First-principles data

Ba3Sr3Ir3AlGa2 (Cm); optB86b-vdW (remark: doubtful: it includes the strain energy of another functional's geometry); ΔE_mix vs. R3m BaSrIrGa and R3m BaSrIrAl -1.524 meV atom⁻¹